compound  case  functional  remark  overall barrier (largest rise from any state to a later one, desorption included) [eV]
hydroxylated α-quartz SiO2(0001) (9.7 geminal silanols/nm²)  etch step (*O)SiF3 + HCl(g) + H2O(g) → *OH + H2O(g) + SiClF3(g) (HCl breaking the last Si-O back bond, with H2O as the proton's relay; once the site has reacted with 1 HF), 1.44 nm² slab model  HSE06-D3(BJ)//r2SCAN+rVV10 with a CCSD(T) cluster correction  r2SCAN+rVV10 missed its lab check on barriers; a better way to the gas may need less; a proton is already shared or passed in the adsorbed state  1.56
Si(110) with a single hydrogen atom chemisorbed on each first-layer silicon atom  etch step (*Si)(*SiH)2SiH + HCl(g) → (*Si)(*SiH)2SiCl + H2(g) (HCl replacing H), 1.25 nm² slab model  rev-vdW-DF2//r2SCAN+rVV10  r2SCAN+rVV10 missed its lab check on barriers; includes a rearrangement after desorption  1.26